Simulation summary

formula; system; theory; remark; result
m-ZrO2 (-101) slab in vacuum (P21/c, 8 cation layers); 2-by-1 cell, both faces clean; one-shot HSE06 on r2SCAN+rVV10 orbitals and geometries; "not checked against measurements; the k-mesh can miss a band edge"; EA (bulk band edge, mean of both faces) 2.09 eV
slab model of the orthorhombic Pca21 HfO2 (101) surface (free-standing, 8 cation layers); polar axis c, with 1 × (O²⁻ added on the positive face and O²⁻ taken off on the negative face) per 36 Å² cell; one-shot HSE06 on r2SCAN+rVV10 orbitals and geometries; "not checked against measurements; the k-mesh can miss a band edge"; "E_vac − E_CBM(bulk) at the positive polar face 1.38 eV; EA (bulk band edge, negative polar face) 0.06 eV"